(11-27) symmetric tilt grain boundary about the [1-100] axis in hcp Ti
functional: DFT-r2SCAN
remark: a lower structure may exist; may depend on the cell's size
min. Ti-Ti interatomic distance, d_min: 2.49 Å